Task: estimate the r2SCAN+rVV10 result for a C atom (bonded to 2 C and F, and to Zr of the surface) of intact adsorbed hexafluorobutadiene on clean monoclinic ZrO2(-111) surface (coverage 0.75 per nm²) (remark: at best metastable, as a reacted form is lower).
Answer: lower end of the C–C bond-length range 1.43 Å, maximum bond distance r_max(C–C) 1.52 Å, carbon–fluorine bond length 1.49 Å, adsorbate–substrate bond distance d(C–Zr) 2.46 Å and perpendicular height above the outermost heavy atom of the adsorbate-free substrate 0.9 Å

Q: What does DD-r2SCAN give for Co on Mg's site in MgO in Fm-3m (net spin 1 μB at charge +2 and 0 μB at charge +1) (remark: the spin is unsure; a lower electronic state was found; such values missed their lab check)?
A: The Franck–Condon relaxation energy in charge state +2 after a vertical transition from charge state +1 is 0.91 eV, the S (q = +2, from the q = +1 geometry) is 12, the effective phonon energy ħΩ in charge state +2, along the +2/+1 configuration coordinate is 67 meV, the Franck–Condon relaxation energy in charge state +1 after a vertical transition from charge state +2 is 0.98 eV, the S (q = +1, from the q = +2 geometry) is 13 and the effective phonon energy ħΩ in charge state +1, along the +2/+1 configuration coordinate is 70 meV.

Task: estimate the r2SCAN meta-GGA result for V_Ti in rutile (titanium dioxide) (net spin 2 μB at charge 0 and 1 μB at charge -1) (remark: one charge is never the lowest (negative U); depends on the cell's size).
Answer: mass-weighted displacement ΔQ between charge states 0 and -1 6.02 amu^½ Å and max. atomic displacement, 0/-1 1.05 Å

Q: What does LAK ΔSCF on r2SCAN geometries give for amorphous In-Ga oxide (In:Ga = 1:5) (defect-free, quenched sample 4) (remark: such values missed their lab check; a learned potential made the glass)?
A: The shift in mean XPS binding energy difference (O 1s − In 3d), referenced to crystalline In2O3 is 0.27 eV and the shift of the average ΔBE (O 1s − Ga 2p) from its value in crystalline β-Ga2O3 is -0.15 eV.

Q: What does r2SCAN+rVV10 give for perovskite CaTiO3 with 6 Pb for Ca in 8 formula units (one quasi-random cell, stress-free, space group Pmm2, pseudocubic axes a ≤ b ≤ c) (remark: not checked against measurements; functionals give different forms of the perovskite cell)?
A: The unit-cell edge length a is 3.833 Å, the b is 3.833 Å, the lattice parameter c is 4.266 Å, the unit-cell volume per formula unit (V/Z) is 62.68 Å³ and the average cation–anion–cation bond angle between linked octahedra is 161.2 deg.

Task: estimate the r2SCAN meta-GGA result for a nearest-neighbor B_Si–C_N pair in β-silicon nitride (on the N site with 3 Si neighbours at a mean 1.73 Å, net spin 0 μB at charge +2 and 1 μB at charge +1) (remark: a lower electronic state was found; one charge would lose its carrier to a band; such values missed their lab check).
Answer: emission FWHM at 0 K for electron capture in charge state +2 0.62 eV

Task: estimate the HSE06 hybrid DFT result for an Al vacancy near the heterointerface of Al0.5Ga0.5N grown pseudomorphically on GaN(0001) (1.0 Å into the Al0.5Ga0.5N from interface 2, the N face, (000-1), of GaN against Al0.5Ga0.5N, at a site bonded to 4 N) (remark: one site in one model; this method missed its lab check).
Answer: vertical CTL from q = 0 to q = -1 with respect to the GaN VBM 1.94 eV, reorganization energy in the final charge state, q = 0 → -1 0.65 eV, vertical CTL from q = -1 to q = 0 with respect to the GaN VBM 0.75 eV, reorganization energy in the final charge state, q = -1 → 0 0.55 eV and mass-weighted displacement ΔQ between charge states 0 and -1 1.9 amu^½ Å

Task: estimate the r2SCAN meta-GGA result for polar o-Hf0.5Zr0.5O2 co-doped on the cation sublattice with Zn (3.12%) and W (3.12%) (stress-free, one quasi-random Hf15Zr15ZnWO64 cell) (remark: not checked against measurements).
Answer: unit-cell edge length a 5.266 Å, lattice parameter b 5.043 Å and lattice constant c 5.075 Å

Q: What does TASK give for O_i near the a-HfO2/a-InGa3Zn2O8 interface (0.0 Å into the amorphous HfO2 from interface 2, bonded to 2 O at charge +2, bonded to 2 Hf + 1 In + 1 Zn at charge -2) (remark: one site in one model; one charge is only metastable; the glass itself may hold the carrier; the defect moves or rebonds away from this site; its depth differs with its charge; the same calculation in HSE06 missed its lab check)?
A: The thermodynamic transition level ε(+1/0) relative to the valence band maximum of amorphous InGa3Zn2O8 is -0.09 eV.

Task: estimate the r2SCAN + T-matrix and Boltzmann transport result for interstitial F in alpha-Al2O3 in R-3c (charge +1, no free-carrier scattering, 1e20 defects/cm³, averaged over directions) (remark: this method missed its lab check on dopants that give free carriers; the defect's scattering is probably a little low; may not be converged in the phonon mesh).
Answer: thermal conductivity (lattice part, 200 K) 47.9 W/m·K, thermal conductivity (lattice part, 400 K) 22.1 W/m·K and thermal conductivity (lattice part, 600 K) 15.1 W/m·K

Task: estimate the r2SCAN+rVV10//rev-vdW-DF2 result for the reaction 11/8 Mo5Si3(s) + MoO2Cl2(g) → 21/8 Mo3Si(s) + SiO2(s) + 1/2 SiCl4(g) (remark: this method missed its lab check, putting depositions too far uphill).
Answer: reaction energy (electronic) -4.50 eV, thermodynamic driving force as ΔG of reaction at 200 °C, each gas at 1 bar -3.73 eV, thermodynamic driving force as ΔG of reaction at 300 °C, each gas at 1 bar -3.59 eV and thermodynamic driving force as ΔG of reaction at 400 °C, each gas at 1 bar -3.44 eV

Task: estimate the r2SCAN meta-GGA result for PdSi in Pnma (MnP-type structure, axes b < a < c, in shear on (101) along [010], other stresses relaxed).
Answer: bond length d of the most stretched Si–Si pair at a shear strain of 0% 2.762 Å, bond length d of the most stretched Si–Si pair at a shear strain of 1.4% 2.788 Å, bond length d of the most stretched Si–Si pair at a shear strain of 3.5% 2.829 Å, bond length d of the most stretched Si–Si pair at a shear strain of 7% 2.900 Å, bond length d of the most stretched Si–Si pair at a shear strain of 10.5% 2.970 Å and bond length d of the most stretched Si–Si pair at a shear strain of 12.2% 2.990 Å

Q: What does DFT (PBEsol) give for the band of the antisymmetric C-H stretch of CH2 bonded to C and Ru (2 modes per cell) at the reacting site after the step Ru(dmbd)(CO)3 → Ru(dmbd)(CO)2* + CO* (dmbd = 2,3-dimethylbutadiene) on bare tungsten (110) substrate (1.1 nm² cell) (remark: the product may have lower forms)?
A: The d_avg of the bonds involved in the stretching mode is 1.095 Å.

Q: What does BEEF-vdW on rev-vdW-DF2 geometries give for an ordered monolayer of the thiol C11H25NS (R-SH → RS* + ½ H2, R = 11-aminoundecyl) on adsorbate-free Co(0001) surface (remark: not checked against measurements; a small difference, which magnifies errors)?
A: The ΔE_rxn per additional molecule for a coverage change from 3.81 to 4.76 nm⁻² (exothermic if negative) is -1.6 eV and the ΔE_rxn per additional molecule for a coverage change from 4.76 to 5.44 nm⁻² (exothermic if negative) is -2.1 eV.

Q: What does harmonic transition-state theory on optB88-vdW//rev-vdW-DF2 give for the reaction Al(CH3)3* → Al(CH3)2* + CH3* on Al-terminated RuAl(100) whose surface already holds 6.5 CH3 per nm² (1.07 nm² cell) (remark: the same calculation in rev-vdW-DF2 missed its lab check on clean surfaces' barriers; the layer rearranges into a higher form than its reference, and a lower one may exist; an adsorbed state may be short-lived; only an estimate, as no saddle converged)?
A: The log10 of the reverse rate coefficient in s⁻¹ per surface site at 300 °C, for unit coverages of the reacting species is 6.1.

Task: estimate the r2SCAN on r2SCAN+rVV10 geometries result for an O atom (bonded to C and Al; accepting 2 H bonds from O) of intact adsorbed AlMe2(OiPr) on 4H-SiC(0001) with a monolayer of OH (one on each top Si site) (coverage 1.02 per nm²) (remark: an idealized termination).
Answer: ground-state Bader charge of O -1.35 e, O Bader charge (core-hole state, incl. hole charge) -0.79 e and gain in QTAIM electron population of the adsorbate due to the core hole (exaggerates the charge transfer) 0.14

Task: estimate the RPBE result for isolated Mn(ads) on biaxially strained Rh(111) (ε = −1.5%, compressive) (remark: the same calculation in r2SCAN+rVV10 missed its lab check on metal adatoms).
Answer: E_b of the adatom relative to the free atom (negative = bound) -3.034 eV

Q: What does PBEsol on HSE06 geometries give for a nearest-neighbor N_O–Si_Hf pair in ordered Hf0.5Zr0.5O2 in Pc (polar orthorhombic phase, Hf and Zr in alternate (001) planes, charge 0, spin 1/2, on the O site with 2 Hf and 1 Zr at a mean 2.11 Å, about C1 symmetry, nucleus: Hf with 6 O at 2.10 to 2.22 Å and 1 N at 2.25 Å, 2.25 Å from the atom with the most spin) (remark: this charge is never the stable one)?
A: The spin density integrated over the atom's Voronoi cell is -0.001 electrons.

Q: What does RPBE on r2SCAN geometries give for Ag diffusion via vacancies in titanium disilicide (TiSi2) in Cmcm (on Si's site, paired with a vacancy of Si, axes a < c < b) (remark: the same calculation in r2SCAN missed its lab check)?
A: The activation energy of diffusion at a fixed vacancy concentration is 0.85 eV.

Task: estimate the HSE06 hybrid DFT result for Co_Si in sinoite (disilicon dinitride oxide) (charge -1, spin 2, about C1 symmetry, nucleus: Co with 1 O at 1.79 Å and 3 N at 1.88 Å, part of the defect and with the most spin) (remark: transition-metal guests' couplings missed their lab check; the orbital term is left out, and may be large).
Answer: one-third of the trace of the ⁵⁹Co hyperfine tensor -137 MHz and ⁵⁹Co dipolar hyperfine term A_dip (A_∥ = A_iso + 2A_dip) 39.1 MHz

Q: What does ωB97M-V/C-PCM//B3LYP-D4 give for Ge–O scission by OH⁻(aq) in the Ge(OH)2F-OSiH3 cluster representing the oxide of SiGe (3 further explicit waters, etchant at 1 mol/L, an alternative to the lowest path found, associative path) (remark: this method missed its lab check)?
A: The activation free energy at 25 °C (largest rise from the reactants or any earlier minimum) is 51.8 kJ mol⁻¹.

Q: What does HISS give for interstitial H in amorphous In2O3 (in cells of 150 atoms) (mean over samples) (remark: a learned potential made the glass; not checked against measurements; some of its traps are shallow in r2SCAN, and may ionise in a larger cell)?
A: The E_C − ε(+1/-1) with each charge state at its lowest-energy site is -0.85 eV.

Task: estimate the r2SCAN meta-GGA result for an In atom (bonded to 6 O; 3.58 Å from the defect) at an O vacancy (charge 0; the missing O was bonded to 1 In and 2 Ga; nearest metals Ga at 1.3 Å, In at 1.9 Å, Ga at 2.0 Å, Zn at 3.3 Å and Ga at 3.4 Å) in amorphous 1:4:1 indium-gallium-zinc oxide (remark: such values missed their lab check, which had only other elements; a learned potential made the glass).
Answer: quadrupole coupling constant C_Q of ¹¹⁵In 174 MHz and asymmetry η_Q of the quadrupole coupling tensor 0.36

Q: What does HSE06 hybrid DFT give for Cu on In's site with added H near the interface of amorphous HfO2 on amorphous In2O3 (3.2 Å into the amorphous In2O3 from interface 1) (remark: one site in one model; includes a wider rearrangement of the stack; its depth differs with its charge; not checked against measurements)?
A: The energy change on passivation, atoms exchanged with H2 molecules, Fermi level at midgap of amorphous In2O3 (negative if exothermic) is -2.54 eV.